| formula | symmetry | case | functional | remark | result | observed |
|---|---|---|---|---|---|---|
| ZrSnTe₄ | P2/m | freestanding sheet, number of layers: 1 | optB88-vdW | doubtful: the k-mesh, or the interpolation on it, may be too coarse | density of states within about 0.2 eV of the Fermi energy 0.327 states/eV per atom | - |
| FeNiB₂ (0 1 0) surface | Pmn2₁ | t_film = 15.6 Å | DFT-LDA | doubtful | density of states within about 0.2 eV of the Fermi energy 0.640 states/eV per atom | - |
| Zr₂Au | I4/mmm | - | GGA-PBEsol | doubtful | density of states within about 0.2 eV of the Fermi energy 0.532 states/eV per atom | - |
| InGa (1 1 0) surface | Pm3̄m | t_film = 10.0 Å | GGA-PBEsol | - | density of states within about 0.2 eV of the Fermi energy 0.456 states/eV per atom | - |
| NiAl₆ (112̄0) surface | R3̄m | t_film = 5.6 Å | DFT-LDA | - | density of states within about 0.2 eV of the Fermi energy 0.399 states/eV per atom | - |
| InAuSb2 | P3m1 | (11-20) surface, 4.3 Å film | GGA-PBE | - | density of states within about 0.2 eV of the Fermi energy 0.780 states/eV per atom | - |
| FeB-type HfSi | Pnma | (010) surface, 7.5 Å film | GGA-PBEsol | - | density of states within about 0.2 eV of the Fermi energy 0.464 states/eV per atom | - |
| L12 La₃In (1 1 1) surface | - | t_film = 8.8 Å | r²SCAN | - | density of states within about 0.2 eV of the Fermi energy 1.211 states/eV per atom | - |
| Ti₂VCN₂ (101̄0) surface | P3̄m1 | t_film = 7.8 Å | GGA-PBE | doubtful | density of states within about 0.2 eV of the Fermi energy 0.588 states/eV per atom | - |
| WTiO₄ (1 0 0) surface | I4̄m2 | t_film = 7.8 Å | GGA-PBEsol | doubtful | density of states within about 0.2 eV of the Fermi energy 0.133 states/eV per atom | - |
| CoFe | Cmme | - | GGA-PBE | - | density of states within about 0.2 eV of the Fermi energy 1.048 states/eV per atom; spin polarisation in the vicinity of the Fermi level -64.99 %; maximum spin magnetic moment on a single atom 2.515 Bohr magnetons | CoFe (Pm-3m): ordered moment = 2.9 μB (for Fe) |
| Ti₈CN₃ (1 0 0) surface | Cmmm | t_film = 7.0 Å | GGA-PBEsol | - | density of states within about 0.2 eV of the Fermi energy 0.979 states/eV per atom | - |
| Nb₂WCrN₂ (1 1 0) surface | P4mm | t_film = 6.5 Å | r²SCAN | doubtful | density of states within about 0.2 eV of the Fermi energy 0.482 states/eV per atom | - |
| Al₂Cu | - | (101) slab, ≈10 Å thick, Cu → Ru substitution at the outermost Cu sites | r²SCAN | - | density of states within about 0.2 eV of the Fermi energy 0.353 states/eV per atom | - |
| ZrTiSi₂ (0 1 0) surface | Pmc2₁ | t_film = 15.5 Å | GGA-PBEsol | - | density of states within about 0.2 eV of the Fermi energy 0.635 states/eV per atom | - |
| SrGaAl (112̄0) surface | P6̄m2 | t_film = 4.4 Å | GGA-PBEsol | - | density of states within about 0.2 eV of the Fermi energy 0.610 states/eV per atom | - |